DFT results

PBEsol run on ScAuAg, (110) film, about 7 Å thick, with Pd for the outermost Ag finished: average nearest-neighbor distance = 2.739 Å, vertical height h between the lowest and highest atoms = 4.935 Å, separation between a replacement atom and the closest atom in the rest of the thin film = 2.613 Å
r2SCAN run on Ni₅SnAs₂ [Immm, #71], (001) surface, 5.6 Å slab finished: average nearest-neighbor distance = 2.400 Å, film thickness measured between the outermost atomic centers = 4.654 Å, minimum atomic pair distance r_min = 2.327 Å
r2SCAN run on AuAg [Imma], (001) surface, 12.1 Å film finished: average nearest-neighbor distance = 2.873 Å, film thickness measured between the outermost atomic centers = 10.27 Å, minimum atomic pair distance r_min = 2.845 Å
r2SCAN run on Mg₂Pd₃Sn₃ [P6₃/mcm, #193], (112̄0) surface, 7.9 Å slab finished: average nearest-neighbor distance = 2.657 Å, film thickness measured between the outermost atomic centers = 7.529 Å, minimum atomic pair distance r_min = 2.516 Å
PBEsol run on Co₄PdNi [P3m1, #156], (112̄0) surface, 5.1 Å slab finished: average nearest-neighbor distance = 2.375 Å, film thickness measured between the outermost atomic centers = 4.271 Å, minimum atomic pair distance r_min = 2.328 Å
PBEsol run on HfTi2Se, (110) film, about 10 Å thick (on the ordered crystal's own axes), with V for the outermost Ti finished: average nearest-neighbor distance = 2.542 Å, vertical height h between the lowest and highest atoms = 8.548 Å, separation between a replacement atom and the closest atom in the rest of the thin film = 2.362 Å
r2SCAN run on BaFeRhAs₂ [I4̄m2, #119], (100) surface, 4.0 Å slab finished: average nearest-neighbor distance = 2.555 Å, film thickness measured between the outermost atomic centers = 3.680 Å, minimum atomic pair distance r_min = 2.343 Å
HSE06 run on Mg₂Sc₂MnS₆ [C2/m, #12], (110) surface, 15.7 Å slab finished: average nearest-neighbor distance = 2.490 Å, film thickness measured between the outermost atomic centers = 15.35 Å, minimum atomic pair distance r_min = 2.390 Å
r2SCAN+D3(BJ) run on Ni2Se3S [C2/m], sheet, 2 layers finished: average nearest-neighbor distance = 2.312 Å, vertical height h between the lowest and highest atoms = 7.708 Å, average layer spacing d_avg = 5.001 Å
HSE06 run on Sr₂Sc₂O₅ [C2/m, #12], (010) surface, 4.1 Å slab finished: average nearest-neighbor distance = 2.051 Å, film thickness measured between the outermost atomic centers = 2.153 Å, minimum atomic pair distance r_min = 1.914 Å
r2SCAN run on MgRh₄Se₈ [F4̄3m, #216], (001) surface, 5.2 Å slab finished: average nearest-neighbor distance = 2.418 Å, film thickness measured between the outermost atomic centers = 3.215 Å, minimum atomic pair distance r_min = 2.368 Å
r2SCAN run on Au₂Cu₈Si [C2/m, #12], (100) surface, 6.3 Å slab finished: average nearest-neighbor distance = 2.460 Å, film thickness measured between the outermost atomic centers = 5.496 Å, minimum atomic pair distance r_min = 2.400 Å
r2SCAN+D3(BJ) run on MoSeTe [P6₃mc, #186], isolated sheet, 1-layer slab finished: average nearest-neighbor distance = 2.599 Å, vertical height h between the lowest and highest atoms = 3.459 Å, a = 3.420 Å
r2SCAN run on Au₇Ag₂ [P3̄1m, #162], (0001) surface, 14.2 Å slab finished: average nearest-neighbor distance = 2.892 Å, film thickness measured between the outermost atomic centers = 11.95 Å, minimum atomic pair distance r_min = 2.889 Å
PBEsol run on Ni₅Al, (010)-oriented film, ~11 Å thick ({110} of the parent cubic lattice), outermost Ni replaced by Pt finished: average nearest-neighbor distance = 2.437 Å, vertical height h between the lowest and highest atoms = 10.30 Å, separation between a replacement atom and the closest atom in the rest of the thin film = 2.496 Å
r2SCAN run on La₃Bi₂Te [Immm, #71], (010) surface, 9.8 Å slab finished: average nearest-neighbor distance = 3.233 Å, film thickness measured between the outermost atomic centers = 6.820 Å, minimum atomic pair distance r_min = 3.160 Å